We ran r2SCAN on Hf4Ta3Mo4Os (P4/mmm, No. 123) and found that its atomic volume is 18 Å^3/atom.
We ran r²SCAN+rVV10 on LiNbIrGa (F-43m, No. 216) and found that its atomic volume is 14 Å^3/atom.
We ran HSE06+D3 on Cu2ZnTiTe4 (P-42m, No. 111) and found that its atomic volume is 25 Å^3/atom.
When Rb4Hf2(O2)F10 (Immm, No. 71) is calculated with r²SCAN+rVV10, the atomic volume is 19 Å^3/atom.
When YFeB2 (Pnma, No. 62) is calculated with r2SCAN, the atomic volume is 12 Å^3/atom.
When Ta5Nb3O12 (R3, No. 146) is calculated with HSE06, the atomic volume is 14 Å^3/atom.
When Sc2HO (I41/amd, No. 141) is calculated with r2SCAN, the atomic volume is 11 Å^3/atom.
When MgZn2O3 (P63mc, No. 186) is calculated with r2SCAN, the atomic volume is 12 Å^3/atom.
When Ag2Hg2GeO4 (I222, No. 23) is calculated with HSEsol, the atomic volume is 15 Å^3/atom.
When BaW2O6 (C2/m, No. 12) is calculated with r²SCAN+U, the atomic volume is 16 Å^3/atom.
When Y4InS3 (Pm-3m, No. 221) is calculated with r2SCAN, the atomic volume is 24 Å^3/atom.
When ZnTiMoO6 (P3) is calculated with r²SCANh, the atomic volume is 11 Å^3/atom.